According to GAM, the neutral point defect V_As (site 3 of 5) in Ga5AlPAs5 in Cm (36-atom supercell, referenced to the pure elements) (remark: doubtful: it includes the strain energy of another functional's geometry) has a formation energy E_f of 2.76 eV.
At the r²SCAN+rVV10 level, a neutral Ge-on-Fe antisite in Mg2FeRh4Ge in P4/mmm (32-atom cell, from the pure elements) shows a formation energy E_f of -1.11 eV.
At the DFT (LDA) level, the neutral point defect Sc_i in yttrium scandium nitride YScN2 in C2/m (32-atom supercell, referenced to the pure elements) (remark: doubtful: it includes the strain energy of another functional's geometry) shows a formation energy E_f of 3.48 eV.
At the SevenNet-l3i5+D3(BJ) (machine-learned potential) level, the neutral point defect Cd_Mg (next to 3 S and 1 Se) in Mg3Cd3S2Se4 in P3m1 (36-atom supercell, referenced to the pure elements) shows a formation energy E_f of 1.55 eV.
At the TM level, the neutral point defect Mo_Zr in zirconium molybdenum germanide Zr2MoGe6 in C222 (36-atom supercell, referenced to the pure elements) (remark: doubtful: it includes the strain energy of another functional's geometry) shows a formation energy E_f of 1.52 eV.
According to DFT (LDA), the neutral point defect V_Y (3-fold site) in yttrium selenide Y3Se2 in R-3m (35-atom host supercell, Y-rich regime) (remark: doubtful: it includes the strain energy of another functional's geometry) has a formation energy E_f of 2.29 eV.
According to DFT (r2SCAN), the neutral point defect Te_W (next to 6 Se) in TaWSe3Te in P3m1 (36-atom supercell, referenced to the pure elements) (remark: doubtful: it includes the strain energy of another functional's geometry) has a formation energy E_f of 3.99 eV.
According to SOGGA, the neutral point defect V_Y (site 2 of 2) in Y3GeTe2 in Immm (30-atom supercell, referenced to the pure elements) (remark: doubtful: it includes the strain energy of another functional's geometry) has a formation energy E_f of 3.08 eV.
According to hybrid DFT (HSE06), a neutral O vacancy (3-fold site) in Al2O3 in Cm (30-atom cell, O-rich) (remark: doubtful: it includes the strain energy of another functional's geometry) has a formation energy E_f of 6.93 eV.
According to DFT (PBEsol), a neutral In-on-Ag antisite in AgIn2Sn2 in I4mm (25-atom cell, from the pure elements) has a formation energy E_f of 0.23 eV.
At the hybrid DFT (HSE06) level, the neutral point defect V_Sr in strontium nickel germanide SrNi2Ge in P6_3/mmc (32-atom supercell, referenced to the pure elements) (remark: doubtful: it includes the strain energy of another functional's geometry) shows a formation energy E_f of 2.68 eV.
According to SCAN, the neutral point defect V_Sn (site 2 of 2) in cadmium tin selenide CdSnSe2 in P-1 (24-atom supercell, referenced to the pure elements) (remark: doubtful: it includes the strain energy of another functional's geometry) has a formation energy E_f of 0.51 eV.